r2SCAN+rVV10 predicts that a free-standing (111) film of 5 cation layers cut from polar orthorhombic (Pca21) ZrO2 (polar axis c, with 3 H2O taken up on each face per 46 Å² cell) (remark: not checked against measurements) has a mean bond distance to the cations for 2-coordinate OH on the positively polarised face of 2.17 Å, an average Bader charge qB of OH bridging 2 cations on the positively polarised face of -0.70 e, a mean bond distance to the cations for 3-coordinate OH on the positively polarised face of 2.34 Å, an average Bader charge qB of OH bridging 3 cations on the positively polarised face of -0.72 e, a mean bond distance to the cation for 1-coordinate H2O on the positively polarised face of 2.36 Å and a mean Bader charge of H2O ligands bound to 1 cation on the face at the positive end of the polarization of -0.01 e.